Formula; Symmetry; Case; Method; Remark; Result; observed
ordered Mg0.2Cd0.8Se0.4Te0.6; Cm; neutral antisite Se on the Te sublattice (Se_Te) (next to 3 Cd and 1 Mg), cell size N_atoms = 30; r2SCAN+D3(BJ)-ATM; -; "theoretical maximum gap around the Fermi energy 1.264 eV; theoretical highest occupied to lowest unoccupied eigenvalue gap 1.264 eV"; -
4H-ZnS; P6_3mc; -; PBE0; -; "theoretical maximum gap around the Fermi energy 4.107 eV; theoretical highest occupied to lowest unoccupied eigenvalue gap 4.107 eV"; band gap 3.85 eV (4H)
Rb2OsF2Cl4; C2/m; neutral Cl monovacancy (V_Cl), cell size N_atoms = 36; TPSSh; doubtful; theoretical maximum gap around the Fermi energy 0.784 eV; -
ordered Mg0.25Cd0.25Zn0.5Se; I-42m; Ag atom occupying a Mg lattice site (Ag_Mg), 1 out of 5; HSE06; doubtful: a missing or small moment may come from starting with too little spin, or none; "theoretical maximum gap around the Fermi energy 1.993 eV; theoretical highest occupied to lowest unoccupied eigenvalue gap 0.000 eV"; -
AlSeI; C2/m; S atom occupying an I lattice site (S_I), 1 out of 12; HSE06+D3(BJ); doubtful: the run may have ended in a false, metastable or unconverged electronic or spin state; "theoretical maximum gap around the Fermi energy 1.805 eV; total spin moment per cell 0.980 μB; maximum local spin moment 0.295 μB"; -
ordered Cd0.5Zn0.5S0.25Se0.75; P3m1; neutral interstitial H atom (H_i), cell size N_atoms = 32; AM05; -; "theoretical maximum gap around the Fermi energy 1.044 eV; theoretical highest occupied to lowest unoccupied eigenvalue gap 0.000 eV"; -
ordered In0.125Ga0.875As; Pm; Si atom occupying a Ga lattice site (Si_Ga) (site 2 of 7), 1 out of 14; HSE06; -; "theoretical maximum gap around the Fermi energy 0.661 eV; theoretical highest occupied to lowest unoccupied eigenvalue gap 0.000 eV"; -
SrMg2I6; -; isolated sheet; HSE06; -; "theoretical maximum gap around the Fermi energy 4.617 eV; theoretical highest occupied to lowest unoccupied eigenvalue gap 4.617 eV"; -
Sc2CdSnO6; R3; neutral antisite Sn on the Cd sublattice (Sn_Cd), cell size N_atoms = 40; SCAN; -; "theoretical maximum gap around the Fermi energy 1.824 eV; theoretical highest occupied to lowest unoccupied eigenvalue gap 1.784 eV"; -
ordered Sc0.375In0.25Al0.375N; P2/m; -; r2SCAN; -; "theoretical maximum gap around the Fermi energy 1.905 eV; theoretical highest occupied to lowest unoccupied eigenvalue gap 1.905 eV"; -
LiGaMn2O6; R3; -; HISS; -; "theoretical maximum gap around the Fermi energy 3.040 eV; theoretical highest occupied to lowest unoccupied eigenvalue gap 3.040 eV; Hill-averaged shear modulus G_H 137.9 GPa; Young's modulus E in the Hill approximation 342.7 GPa; elastic constant C11 413.4 GPa; elastic constant C12 137.4 GPa"; -
YGa6AlN8; P-42m; neutral native Al interstitial (Al_i), cell size N_atoms = 32; HSE06; -; "theoretical maximum gap around the Fermi energy 0.867 eV; theoretical highest occupied to lowest unoccupied eigenvalue gap 0.831 eV; total spin moment per cell 1 μB; maximum local spin moment 0.177 μB"; -
CaAl2O4; P2_1/m; C atom occupying an O lattice site (C_O) (site 2 of 4), 1 out of 32; r2SCAN+D3(BJ)-ATM; doubtful; theoretical maximum gap around the Fermi energy 2.157 eV; -
In3Al5PAs7; Cm; neutral Al-on-As antisite (site 7 of 7), 48-atom cell; r2SCAN+D3(BJ)-ATM; doubtful: the moment doesn't fit the electron count, so bands are partly filled on this k-mesh; "theoretical maximum gap around the Fermi energy 0.472 eV; theoretical highest occupied to lowest unoccupied eigenvalue gap 0.000 eV"; -
MgH4O2I2; C2/m; Te atom occupying an I lattice site (Te_I), 1 out of 6; GW (G₀W₀@r2SCAN); -; "theoretical maximum gap around the Fermi energy 2.489 eV; theoretical highest occupied to lowest unoccupied eigenvalue gap 2.284 eV"; -
Ba2NbIrO6; Fm-3m; -; HSE06; -; "theoretical maximum gap around the Fermi energy 2.934 eV; theoretical highest occupied to lowest unoccupied eigenvalue gap 2.934 eV"; -